First-principles data

| Formula | Symmetry | Functional | Magnetic moment per atom [μ_B/atom] |
|---|---|---|---|
| HfVSSe₃ | P3m1 | vdW-DF2 | 0.18 |